DFT results

Calculations on Mg2FeH6 in No. 225 (pressure: 10 GPa) with LDA yield a CBM effective mass of 0.86 m_0.
Calculations on Cd2PbS2Se in No. 1 with PET-OMAD-S (machine-learned potential) yield a softest optical mode frequency at q = 0 (negative if unstable) of 30.10 1/cm.
Calculations on LuNbN2 in No. 194 with HISS yield a softest optical mode frequency at q = 0 (negative if unstable) of 90.98 1/cm.
With r²SCAN, we obtain for LaMn2Sb2 in No. 164 a formation energy from the elements of -0.7 eV/atom.
Calculations on GaAlN2 in No. 59 with PBEsol yield a softest optical mode frequency at q = 0 (negative if unstable) of 151.6 1/cm, a directionally averaged lattice thermal conductivity κL at 300 K of 17.34 W m⁻¹ K⁻¹ and a lattice thermal conductivity (κxx + κyy + κzz)/3 at 300 K with one isotope per element of 17.43 W m⁻¹ K⁻¹.
Calculations on CaMgPb in No. 129 (pressure: 2 GPa) with r²SCAN yield a density of states within about 0.2 eV of the Fermi energy of 0.086 states/eV per atom.
With SevenNet-l3i5 (machine-learned potential), we obtain for SrRhFeB2 in No. 119 a c44 of 22.40 GPa, a ν_VRH of 0.301, a polycrystalline P-wave velocity of 4.846 km s⁻¹, a transverse sound velocity vt of the polycrystalline aggregate of 2.583 km s⁻¹ and a Debye temperature derived from elastic moduli of 343.7 K.
With HSE06, we obtain for Ce2Co2Si3Ge3 in No. 5 a mean atomic volume of 16 Å³/atom.
With HSE06, we obtain for HfIrCu in No. 63 a Debye temperature derived from elastic moduli of 272.6 K.
With HSE06, we obtain for BaCa2Mg in No. 225 a bulk modulus of 16 GPa.
With PBEsol, we obtain for In2Ga3P5 in No. 119 a softest optical mode frequency at q = 0 (negative if unstable) of 57.30 1/cm, a directionally averaged lattice thermal conductivity κL at 300 K of 40.76 W m⁻¹ K⁻¹, a basal-plane (⊥ c) lattice thermal conductivity at T = 300 K of 46.97 W m⁻¹ K⁻¹ and a lattice thermal conductivity (κxx + κyy + κzz)/3 at 300 K with one isotope per element of 42.21 W m⁻¹ K⁻¹.
With N12, we obtain for LuCuO2 in No. 166 (remark: without LO-TO splitting) a top zone-centre optical mode of 679 1/cm.